When an O atom (neighbours Zn at 1.93 Å (which has 3 O), Zn at 1.94 Å (4 O), Zn at 2.01 Å (4 O), Zn at 2.13 Å (4 O); 1.95 Å from the defect) at an O vacancy (charge +2; the missing O was bonded to 4 Zn; nearest metals Zn at 2.1 Å, Zn at 2.4 Å, Zn at 2.5 Å, Zn at 3.1 Å and Zn at 3.2 Å) in amorphous In-Zn mixed oxide with a molar In-to-Zn ratio of 1:5 is calculated with LAK on r2SCAN geometries (remark: such values missed their lab check; a learned potential made the glass; includes a lasting rearrangement of the glass; the sign means little, as η is near 1), the quadrupole coupling C_Q of ¹⁷O is -1.59 MHz and the field-gradient asymmetry η is 0.95.
We ran HSE06 on r2SCAN geometries on an O atom (bonded to 1 In, 1 Ga and 2 Zn; 3.37 Å from the defect) at two interstitial H from a split H2 (charge 0; as one H on metal and a hydroxyl; the metals nearest to either H are Zn at 1.6 Å, Ga at 2.4 Å, Zn at 2.5 Å, Ga at 2.6 Å and Zn at 2.7 Å) in low-density amorphous InGaZnO4 (5.53 g/cm³) (remark: such values missed their lab check; a learned potential made the glass) and found that its quadrupole coupling C_Q of ¹⁷O is 4.14 MHz.
When the reaction Ru(dmpd)2* → Ru(CH3C(CH2)CHC(CH2)CH2)(dmpd)* + H* on Ru(10-15) precovered with 11.8 H per nm² (1.69 nm² cell, dmpd: 2,4-dimethylpentadienyl) is calculated with harmonic transition-state theory on r2SCAN+rVV10//rev-vdW-DF2 (remark: the same calculation in rev-vdW-DF2 missed its lab check on clean surfaces' barriers; an adsorbed state may be short-lived; may be too fast, as any rise to the separated fragments isn't counted), the log10 of the forward rate constant in s⁻¹ (200 °C) is 6.6, the log10 of the forward rate constant in s⁻¹ (300 °C) is 7.7 and the log10 of the forward rate constant in s⁻¹ (400 °C) is 8.5.
We ran transition-state theory on r2SCAN+rVV10 on the reaction O-SnI3* + H2O → O-SnI2(OH)* + HI (co-reactant's ligand exchange; following O-H* + SnI4 → O-SnI3* + HI; the grafted Sn is bonded to two O of the surface; one surface proton has also moved) on hydroxylated (0001) surface of wurtzite-type ZnO, bearing 5.6 bridging OH groups per square nanometre (slab model with a 1.08 nm² lateral cell) (remark: this method missed its lab check on barriers; other bonds change too; the barrier may be largely the molecule's release from another site; the polar slab has an unscreened field; the saddle may be that of another motion) and found that its log10 of the rate of crossing the barrier in s⁻¹ (from the gas at 1 Torr, per free site, 400 °C) is -8.5, its log10 of the rate constant of crossing the barrier in s⁻¹ (from the adsorbed state, 100 °C) is -23.4, its log10 of the rate constant of crossing the barrier in s⁻¹ (from the adsorbed state, 200 °C) is -15.6, its log10 of the rate constant of crossing the barrier in s⁻¹ (from the adsorbed state, 300 °C) is -10.5 and its log10 of the rate constant of crossing the barrier in s⁻¹ (from the adsorbed state, 400 °C) is -6.9.
When non-polar orthorhombic (Pbcn) HfO2 with Tb on 6.25% of the cation sites and compensating vacancies on 1.56% of the O sites (stress-free, one quasi-random Hf30Tb2O63 cell) is calculated with r²SCAN (remark: not checked against measurements), the shortest edge of the pseudocubic cell is 4.950 Å, the middle edge of the pseudocubic cell is 5.232 Å and the longest edge of the pseudocubic cell is 5.709 Å.
When Co_i in cubic BAs (#216) (at the lowest point of the migration energy curve) is calculated with HSE06 (remark: not checked against measurements), the relaxation volume (charge 0) is 8.0 Å³.
We ran HSE06 on Be_Ga in β-Ga2O3 (#12) (charge state +1, S = 1, Ga site with 4 O neighbors at 1.84 Å on average, approximate C1 symmetry) (remark: a lower, rearranged state exists) and found that its net spin on all the Be atoms is -0.01 electrons, its net spin on all the Ga atoms is -0.04 electrons and its net spin on all the O atoms is 2.05 electrons.
When vacancy-mediated migration of silicon in Al3Ru2 (#139) (substitutional on the Al site, paired with an Al vacancy, chemical potentials limited by the elemental phases or spontaneous vacancy formation, competing compounds neglected) is calculated with optB86b-vdW on r2SCAN geometries (remark: the same calculation in r2SCAN missed its lab check; diffusion in real samples may be far faster), the activation energy of diffusion with equilibrium vacancies (Ru-rich) is 2.92 eV and the activation energy of diffusion with equilibrium vacancies (Al-rich) is 4.04 eV.
We ran HSE06 ΔSCF on a Si atom (bonded to 3 O at 1.61 to 1.62 Å and 1 Si at 2.31 Å; bonded to the added O; 0.2 Å into the Si from the Si/SiO2 interface at the channel's upper face) at interstitial O (charge 0; 0.8 Å into the Si from the Si/SiO2 interface at the channel's upper face) in a stack of HfO2/SiO2 on Si(001) (remark: atoms' shifts narrowly missed their lab check; one small model of the interface; the frozen core made Si's shifts 12% too large in test molecules) and found that its core-level Si 2p binding-energy shift (relative to the same atom without the defect) is 0.45 eV.
When fluorinated MgO(111) with 13.1 bridging F per nm² and 2.2 adsorbed HF per nm² (periodic surface cell, 0.92 nm² in area) is calculated with HSE06//r2SCAN+rVV10, the highest occupied level of the slab's upper half (relative to vacuum) is -9.54 eV and the lowest unoccupied level of the slab's upper half (relative to vacuum) is -2.37 eV.
We ran r2SCAN with semicore states on an O atom (bonded to 3 In at 2.04 to 2.12 Å) in amorphous In-Zn mixed oxide with a molar In-to-Zn ratio of 2:1 (undefected host, quenched structure no. 6) (remark: such values missed their lab check; a learned potential made the glass) and found that its quadrupole coupling C_Q of ¹⁷O is 5.11 MHz.
We ran HSE06 on the Hf_Al–Hf_Al complex in alpha-Al2O3 (charge 0, spin 1, about Ci symmetry, nucleus: Al with 6 O at 1.77 to 2.03 Å, 3.32 Å from the atom with the most spin, mean of 2 alike) (remark: the ground state is unsure; the isotropic part lacks core polarization) and found that its isotropic ²⁷Al hyperfine coupling a is 14.2 MHz and its axial ²⁷Al hyperfine coupling b (A∥ = a + 2b) is 0.92 MHz.
When As on Ge's site in rutile GeO2 (P42/mnm) (net spin 1 μB at charge 0 and 0 μB at charge -1) is calculated with DD-r2SCAN (remark: one charge is never the lowest (negative U); such values missed their lab check), the vertical photoionization energy (electron release from charge -1) is 2.17 eV and the vertical emission energy if radiative (hole capture at charge -1) is 2.83 eV.
We ran PBEsol ΔSCF on r2SCAN+rVV10 geometries on a C atom (in C4H10Al; bonded to 2 H, C and Al; one of 2 alike) of the adsorbed product of the step O-H* + AlEt3 → O-AlEt2* + C2H6 on hydroxylated hexagonal La2O3(0001) surface at a coverage of 10.0 OH nm⁻² (adsorbed at an areal density of 0.83/nm²) (remark: not checked against measurements; one of several forms of this termination; the surface is metastable, as it has a lower form; the product may have lower forms; a little less sure, as it converged slowly) and found that its core-level C 1s binding-energy shift (relative to C bonded to 2 H, C and Al in gaseous AlEt3) is -1.98 eV.
We ran ωB97M-V/SMD//B3LYP-D4 on the second transition state in the aqueous cleavage of the Ge-O bond of Ge(OH)3-OSiH3 (a cluster model of SiGe's oxide) by acid hydrolysis with H3O⁺ (6 further explicit waters, etchant at 1 mol/L, associative path; at this point: 2 H transfers) and found that its Ge-O Wiberg bond order (bond to the leaving group) is 0.47, its intrinsic atomic orbital charge on the central Ge is 1.74 e and its intrinsic atomic orbital charge on the leaving O is -0.88 e.
When *CH2CH → *CH2C + *H on the Si/Ti-terminated Ti5Si3(0001) facet is calculated with harmonic transition-state theory on rev-vdW-DF2 (remark: this method missed its lab check on barriers; the program warned about an electronic state), the log10 of the forward rate constant in s⁻¹ (200 °C) is 5.2, the log10 of the forward rate constant in s⁻¹ (300 °C) is 6.6 and the log10 of the forward rate constant in s⁻¹ (400 °C) is 7.7.
When the reaction O-H* + Zr(NMe2)4 → O-Zr(NMe2)3* + HNMe2 (first ligand exchange) on hydroxylated bixbyite In2O3(111) surface with a bridging OH density of 3.4 nm⁻² (slab model with a 1.78 nm² lateral cell) is calculated with r2SCAN+rVV10, the length of the new Zr-O bond in the product is 2.19 Å.
When the reaction Si-N + HBr → Si-Br + H-N of one molecule with one Si-N bond in non-crystalline Hf2Si2O5N2 (at one 1.78 Å bond picked for a low product and as typical, with the attacked Si bonded to 3 O and 1 N, and the leaving N to 3 Si at angles of 116° and 120° to the bond) is calculated with PBE0-D3(BJ) on r2SCAN+rVV10 geometries (remark: not checked against measurements; a learned potential made the glass; other bonds change too; the search is unsure in glasses with a metal), the energy of the molecule beside the bond before it reacts (relative to the free gas and the empty glass) is 2.24 eV.
We ran RPBE//rev-vdW-DF2 on Ta(CH3)NCl2* + H* → TaNCl2* + CH4* on the N-terminated ε-TaN(10-11) surface (remark: this method puts whole depositions too far uphill) and found that its reaction energy (each species adsorbed separately) is 0.13 eV.
When the reaction Rh(acac)(CO)2* → Rh(CO)2* + acac* on Rh(111) precovered with 7.6 CO per nm² (1.57 nm² cell, acac: acetylacetonate) is calculated with harmonic transition-state theory on r2SCAN+rVV10//rev-vdW-DF2 (remark: the same calculation in rev-vdW-DF2 missed its lab check on clean surfaces' barriers; the barrier may be far too high, as the path may not begin at the reactant's lowest pose; the barrier may be far too high, as the top wasn't joined to the reactant; no saddle, as the path falls straight to the products; the slab's lower magnetic state isn't used; may be too fast, as any rise to the separated fragments isn't counted), the log10 of the forward rate constant in s⁻¹ (200 °C) is -0.2, the log10 of the forward rate constant in s⁻¹ (300 °C) is 1.9, the log10 of the forward rate constant in s⁻¹ (400 °C) is 3.3 and the log10 of the reaction probability per collision from the gas (300 °C, if the layer doesn't block it) is 0.0.
We ran r²SCAN on S on As's site next to a vacancy of In in CuAu-I ordered InGaAs2 (P-4m2) (In and Ga in alternate (001) planes (the real alloy is mostly random), charge -2, atom: S with 2 Ga at 2.39 Å and 1 In at 2.58 Å, part of the defect) and found that its Bader charge of S (ground state) is -0.83 e.
When a single tantalum adatom on copper (100) subjected to 1.5% in-plane biaxial compression is calculated with RPBE (remark: the same calculation in r2SCAN+rVV10 missed its lab check on metal adatoms; functionals disagree on its spin), the adsorption energy from the free atom (negative if bound) is -3.822 eV.
When the reaction Ge-Se + HF → Ge-F + H-Se of one molecule with one Ge-Se bond in non-crystalline GeSe2 (on average for 3 bonds taken as representative) is calculated with r2SCAN+rVV10 (remark: barely checked against measurements; a learned potential made the glass; probably about 0.2 eV too low, to judge by coupled cluster on molecules; a higher saddle may lie on the way; at some sites it includes a lasting rearrangement of the glass), the transition-state energy (relative to the free gas and the empty glass) is 0.94 eV.
We ran DD-PBE0 on HSE06 geometries on the Y_Zr–V_O complex in baddeleyite (ZrO2) (charge 0, spin 1/2, on the O site with 3 Zr at a mean 2.09 Å, about C1 symmetry, nucleus: Zr with 6 O at 2.05 to 2.27 Å, 3.49 Å from the atom with the most spin) (remark: hardly checked against measurements for such a metal; much of the isotropic part may be the PAW potential's error; the isotropic part is numerically unsure by about 3 MHz; the orbital term is left out, and may be large; the isotropic part lacks core polarization) and found that its isotropic ⁹¹Zr hyperfine coupling a is -35.5 MHz.